First-principles data

Bi2Sb2Se5S, sheet by HSE06@PBE → ionization potential (IP) 5.94 eV
GeSe, isolated sheet by HSE06@PBE → ionization potential (IP) 4.80 eV
BaCP2 (space group R-3m), (10-10) surface, 4.5 Å film by GGA-PBEsol → ionization potential (IP) 4.34 eV
polar orthorhombic ZrO2 (100), 10.6 Å thick film by GGA-PBEsol → ionization potential (IP) 7.14 eV
GaSe, isolated sheet by revPBE+D3(BJ) → ionization potential (IP) 5.74 eV
MgZnSe2 (11-20) (space group R3m), 12.2 Å thick film by HSE06+D3(BJ)-ATM → ionization potential (IP) 6.57 eV
alpha-SnO, isolated sheet, 1L by rVV10 → ionization potential (IP) 5.59 eV; vs experiment: SnO (P4/nmm): ionisation energy = 4.65 eV (film, p-type, measured in air, photoelectron spectroscopy in air)
Ge2STe (space group Cm), (010) surface, 8.1 Å film by HSE → ionization potential (IP) 5.34 eV
alpha-quartz SiO2 (space group P3221), (0001) surface, 5.4 Å film by GGA-PBEsol → ionization potential (IP) 8.26 eV; vs experiment: SiO2 (amorphous): ionisation energy = 9.4 eV
Sr2InPO6 (110) (space group Fm-3m), 8.2 Å thick film by GGA-PBEsol → ionization potential (IP) 5.15 eV
WMoTe4 (space group Cm), isolated sheet, 3L by DFT-LDA (remark: doubtful) → ionization potential (IP) 4.95 eV
InAlPSb (11-20) (space group R3m), 4.2 Å thick film by GGA-PBEsol → ionization potential (IP) 5.38 eV
YScN2 (space group P4/mmm), (110) surface, 4.7 Å film by HSE → ionization potential (IP) 3.35 eV
Ga2AlP3 (100) (space group Imm2), 3.9 Å thick film by GGA-PBE → ionization potential (IP) 5.63 eV
LuYO3 (11-20) (space group P3m1), 5.4 Å thick film by BLYP → ionization potential (IP) 3.82 eV
RuPdGe2 (100) (space group P21), 4.9 Å thick film by GGA-PBE → ionization potential (IP) 4.63 eV
PbCdSeTe (11-20) (space group R3m), 6.4 Å thick film by rev-vdW-DF2 → ionization potential (IP) 5.00 eV
GaAlP2 (space group R3m), (11-20) surface, 3.9 Å film by GGA-PBEsol → ionization potential (IP) 5.81 eV
WSeTe, neutral Se vacancy in a sheet, 36-atom cell by GGA-PBE (remark: doubtful) → ionization potential (IP) 5.29 eV
SnSb2Te4 (space group R-3m), isolated sheet, 1L by rev-vdW-DF2 → ionization potential (IP) 5.08 eV
LuNbO4 (001) (space group P21), 5.3 Å thick film by GGA-PBEsol → ionization potential (IP) 3.76 eV
Ge3Si (space group P3m1), (11-20) surface, 10.0 Å film, hydrogen-capped by HSE → ionization potential (IP) 4.95 eV
Ga2PAs (11-20) (space group P3m1), 5.9 Å thick film by GGA-PBE → ionization potential (IP) 5.44 eV
CaH2O2 (space group P-3m1), isolated sheet, 1L by PBE0@PBE → ionization potential (IP) 6.73 eV